DFT results

K4CdP2 (space group #166)
functional: HSE
calculated band gap Eg: 1.45 eV

CaLaCuGa, (110) film, about 10 Å thick, with Mg for the outermost Ca
functional: r²SCAN
calculated band gap Eg: 0.00 eV

Mo4Rh8CoNi3 (space group #8)
functional: HSE
calculated band gap Eg: 0.00 eV

AuAgSb(110) slab (space group #216), 18.2 Å thick
functional: HSEsol
calculated band gap Eg: 0.00 eV

CaTiF6 (calcium fluorotitanate) (space group #225), (001) face, 12.3 Å thick
functional: LDA
calculated band gap Eg: 4.58 eV

Mn2AlGaGe2 (space group Imma)
functional: LDA
calculated band gap Eg: 0.00 eV

Ta4Rh, (110)-oriented slab, ~10 Å thick ({310} of the parent cubic lattice), outermost Ta replaced by Nb
functional: TASK
calculated band gap Eg: 0.00 eV

SrBaCdPbTe4 (space group P-1)
functional: HSE
calculated band gap Eg: 0.85 eV

CeCu2Si2 (space group #139)
functional: r²SCAN
calculated band gap Eg: 0.00 eV
experimental value: band gap 0 eV (a metal, no gap)

BaAgCuSb2, (100) film, about 7 Å thick (on the ordered crystal's own axes)
functional: HISS
calculated band gap Eg: 0.00 eV

SrAgBi(110) slab (space group #216), 12.5 Å thick
functional: HISS+SOC
calculated band gap Eg: 0.49 eV

YIr2P2, (100)-oriented slab, thickness ≈ 8 Å, indices referred to the ordered cell, Rh substituted for the outermost Ir
functional: PBEsol+DMFT
calculated band gap Eg: 0.00 eV

Sr2As (space group I4/mmm), (100) surface, 4.8 Å film
functional: BEEF-vdW
calculated band gap Eg: 0.00 eV

Au12Ge(001) slab (space group #204), 7.7 Å thick
functional: HSE
calculated band gap Eg: 0.00 eV

CuGaBr4 (space group C2)
functional: HSE
calculated band gap Eg: 3.38 eV

FePtCu2(100) slab (space group #119), 7.4 Å thick
functional: r2SCAN+rVV10
calculated band gap Eg: 0.00 eV

BaAg2GaGe, (100)-oriented slab, thickness ≈ 9 Å, indices referred to the ordered cell, Zn substituted for the outermost Ag
functional: AM05
calculated band gap Eg: 0.00 eV

SrAu6Si(10-10) slab (space group #166), 9.7 Å thick
functional: BEEF-vdW
calculated band gap Eg: 0.00 eV

HfPd5Cu2(100) slab (space group #139), 10.0 Å thick
functional: r2SCAN+SOC
calculated band gap Eg: 0.00 eV

TaFe(110) slab (space group #221), 4.3 Å thick
functional: HISS
calculated band gap Eg: 0.00 eV

Sc2Al3InTe8 (space group #12)
functional: BLYP
calculated band gap Eg: 0.00 eV

CsRb4F5(010) slab (space group #12), 4.0 Å thick
functional: GGA-PBEsol
calculated band gap Eg: 4.69 eV

NaICl2(10-10) slab (space group #194), 11.4 Å thick
functional: GGA-PBEsol
calculated band gap Eg: 1.34 eV

VCrFe (space group #129)
functional: PBEsol+DMFT
calculated band gap Eg: 0.00 eV